First-principles data

HSE06 (partly with r2SCAN force constants) + T-matrix and Boltzmann transport run on zinc-blende silicon carbide, As at an interstitial site, net charge +5 per defect, number density 1 x 10^20/cm^3, scattering by free charge carriers excluded (remark: the same calculation in r2SCAN missed its lab check on dopants that give free carriers; the defect's scattering is probably a little low; may not be converged in the phonon mesh) finished: phonon thermal conductivity degradation (T = 300 K) = 64 %, increase in inverse thermal conductivity at 300 K = 3.3 m K/kW
r2SCAN + T-matrix and Boltzmann transport run on gallium nitride, Ag incorporated on the Ga sublattice, defect charge -2, conc. 1E20 cm-3, w/o free-carrier scattering, directional avg. (remark: this method missed its lab check on dopants that give free carriers; the defect's scattering is probably a little low) finished: phonon thermal conductivity degradation (T = 300 K) = 62 %, increase in inverse thermal conductivity at 300 K = 6.8 m K/kW
PBEsol (partly with r2SCAN force constants) + T-matrix and Boltzmann transport run on aluminum arsenide, Li incorporated on the Al sublattice, net charge -2 per defect, number density 1 x 10^20/cm^3, scattering by free charge carriers excluded (remark: the same calculation in r2SCAN missed its lab check on dopants that give free carriers; the defect's scattering is probably a little low; the change in the bonds probably reaches beyond the atoms calculated) finished: phonon thermal conductivity degradation (T = 300 K) = 56 %, increase in inverse thermal conductivity at 300 K = 18 m K/kW
PBEsol (partly with r2SCAN force constants) + T-matrix and Boltzmann transport run on bixbyite indium oxide, Pd incorporated on the In sublattice, In position of site symmetry S6, defect charge +1, defect density 1E20/cm³, electron-phonon scattering not included (remark: the same calculation in r2SCAN missed its lab check on dopants that give free carriers; the defect's scattering is probably a little low) finished: phonon thermal conductivity degradation (T = 300 K) = 5.4 %, increase in inverse thermal conductivity at 300 K = 4.4 m K/kW
r2SCAN + T-matrix and Boltzmann transport run on zinc oxide, Hf incorporated on the Zn sublattice, defect charge +2, conc. 1E20 cm-3, w/o free-carrier scattering, directional avg. (remark: this method missed its lab check on dopants that give free carriers; the defect's scattering is probably a little low; the change in the bonds probably reaches beyond the atoms calculated) finished: phonon thermal conductivity degradation (T = 300 K) = 48 %, increase in inverse thermal conductivity at 300 K = 19 m K/kW
HSE06 (partly with r2SCAN force constants) + T-matrix and Boltzmann transport run on α-gallium oxide, C incorporated on the Ga sublattice, defect charge +1, C in a relaxed off-site position, scattering by free carriers excluded, 1e20 defects per cm³, mean over crystal directions (remark: the same calculation in r2SCAN missed its lab check on dopants that give free carriers; the defect's scattering is probably a little low) finished: phonon thermal conductivity degradation (T = 300 K) = 19 %, increase in inverse thermal conductivity at 300 K = 16 m K/kW
HSE06 (partly with r2SCAN force constants) + T-matrix and Boltzmann transport run on rhombohedral indium gallium zinc oxide [No. 160], Mg incorporated on the In sublattice, ordered approximant, 1e20 defects/cc, each with charge +1, excl. free-carrier scattering, directional avg. (remark: the same calculation in r2SCAN missed its lab check on dopants that give free carriers; the defect's scattering is probably a little low; the real, disordered material conducts heat much less well; probably a little high, from the phonon mesh) finished: phonon thermal conductivity degradation (T = 300 K) = 24 %, increase in inverse thermal conductivity at 300 K = 13 m K/kW
HSE06 (partly with r2SCAN force constants) + T-matrix and Boltzmann transport run on zinc-blende GaAs [F-43m], B on As's site, charge -2, no free-carrier scattering, 1e20 defects/cm³ (remark: the same calculation in r2SCAN missed its lab check on dopants that give free carriers; the defect's scattering is probably a little low) finished: phonon thermal conductivity degradation (T = 300 K) = 26 %, increase in inverse thermal conductivity at 300 K = 7.6 m K/kW
HSE06 (partly with r2SCAN force constants) + T-matrix and Boltzmann transport run on silicon, Co substitutional, net charge +1 per defect, number density 1 x 10^20/cm^3, scattering by free charge carriers excluded (remark: the same calculation in r2SCAN missed its lab check on dopants that give free carriers; from a small supercell, whose images affect the defect strongly) finished: phonon thermal conductivity degradation (T = 300 K) = 46 %, increase in inverse thermal conductivity at 300 K = 4.8 m K/kW
r2SCAN + T-matrix and Boltzmann transport run on cubic carbon [No. 227], vanadium substitutional, defect conc. 1E20/cm3, q = -1, 2 unpaired e⁻, excl. free-carrier scattering (remark: this method missed its lab check on dopants that give free carriers; leaves out scattering by the defect's spin or reorientation) finished: phonon thermal conductivity degradation (T = 300 K) = 77 %, increase in inverse thermal conductivity at 300 K = 1.4 m K/kW
PBEsol (partly with r2SCAN force constants) + T-matrix and Boltzmann transport run on c-boron nitride, H incorporated on the N sublattice, net charge +1, 1 unpaired e⁻, 1E20 defects/cc, free-carrier scattering omitted (remark: the same calculation in r2SCAN missed its lab check on dopants that give free carriers; the defect's scattering is probably a little low; leaves out scattering by the defect's spin or reorientation; from a small supercell, whose images affect the defect strongly) finished: phonon thermal conductivity degradation (T = 300 K) = 65 %, increase in inverse thermal conductivity at 300 K = 2.2 m K/kW
HSE06 (partly with r2SCAN force constants) + T-matrix and Boltzmann transport run on aluminum nitride, C at an interstitial site, defect charge +2, conc. 1E20 cm-3, w/o free-carrier scattering, directional avg. (remark: the same calculation in r2SCAN missed its lab check on dopants that give free carriers; the defect's scattering is probably a little low; from a small supercell, whose images affect the defect strongly; rough, as a distortion around the defect is nearly unstable) finished: phonon thermal conductivity degradation (T = 300 K) = 70 %, increase in inverse thermal conductivity at 300 K = 6.9 m K/kW
r2SCAN + T-matrix and Boltzmann transport run on cubic boron arsenide [No. 216], Mg incorporated on the B sublattice, net charge -1 per defect, number density 1 x 10^20/cm^3, scattering by free charge carriers excluded (remark: this method missed its lab check on dopants that give free carriers) finished: phonon thermal conductivity degradation (T = 300 K) = 91 %, increase in inverse thermal conductivity at 300 K = 7.0 m K/kW
PBEsol (partly with r2SCAN force constants) + T-matrix and Boltzmann transport run on aluminum antimonide, Te incorporated on the Sb sublattice, net charge +1 per defect, number density 1 x 10^20/cm^3, scattering by free charge carriers excluded (remark: the same calculation in r2SCAN missed its lab check on dopants that give free carriers; the defect's scattering is probably a little low) finished: phonon thermal conductivity degradation (T = 300 K) = 7.9 %, increase in inverse thermal conductivity at 300 K = 2.1 m K/kW
PBEsol (partly with r2SCAN force constants) + T-matrix and Boltzmann transport run on gallium phosphide, C incorporated on the P sublattice, net charge -1 per defect, number density 1 x 10^20/cm^3, scattering by free charge carriers excluded (remark: the same calculation in r2SCAN missed its lab check on dopants that give free carriers; the defect's scattering is probably a little low) finished: phonon thermal conductivity degradation (T = 300 K) = 27 %, increase in inverse thermal conductivity at 300 K = 3.8 m K/kW
HSE06 (partly with r2SCAN force constants) + T-matrix and Boltzmann transport run on cubic boron phosphide, As incorporated on the B sublattice, net charge +2 per defect, number density 1 x 10^20/cm^3, scattering by free charge carriers excluded (remark: the same calculation in r2SCAN missed its lab check on dopants that give free carriers; from a small supercell, whose images affect the defect strongly) finished: phonon thermal conductivity degradation (T = 300 K) = 66 %, increase in inverse thermal conductivity at 300 K = 3.6 m K/kW